Simulation summary

Formula, System, Method, Remark, Optical permittivity perpendicular to c, Optical permittivity along c
"wurtzite AlN co-doped with 25% Mg and 25% Hf on the cation sublattice, with the dopants filling adjacent basal planes one after another", "stress-free, Al24Mg12Hf12N48 cell", r2SCAN, the same calculation in r2SCAN+rVV10 missed its lab check, 5.05, 5.09
As-doped wurtzite AlN (2.08% anion substitution), "stress-free, Al48N47As cell", r2SCAN+rVV10, this method missed its lab check, 4.31, 4.52
wurtzite GaN with Cr on 4.17% of the cation sites, "stress-free, one quasi-random Ga46Cr2N48 cell", r2SCAN, "the same calculation in r2SCAN+rVV10 missed its lab check; the gap is narrow, which makes responses unsure", 5.72, 5.74
wurtzite GaN with Sr on 8.33% of the cation sites and Zr on 8.33% of the cation sites, "stress-free, one quasi-random Ga40Sr4Zr4N48 cell", LDA, the same calculation in r2SCAN+rVV10 missed its lab check, 6.26, 6.46
wurtzite GaN with As on 4.17% of the anion sites, "stress-free, Ga48N46As2 cell", r2SCAN+rVV10, this method missed its lab check, 5.70, 5.97
wurtzite-type GaN with strontium substituted on 25% and silicon on 25% of the cation sites, "stress-free, one quasi-random Ga24Sr12Si12N48 cell", LDA, the same calculation in r2SCAN+rVV10 missed its lab check, 6.01, 6.04